am-InGaZnO$_{4}$, O atom (bonded to 2 Ga and 2 Zn; 3.87 Å from the defect) at an O vacancy (charge 0; the missing O was bonded to 2 Ga and 1 Zn; nearest metals Ga at 1.6 Å, Zn at 1.6 Å, Ga at 1.7 Å, Zn at 3.1 Å and In at 3.3 Å); HSE06 on r2SCAN geometries (remark: such values missed their lab check; a learned potential made the glass); nuclear quadrupole coupling constant C_Q of ¹⁷O: -1.65 MHz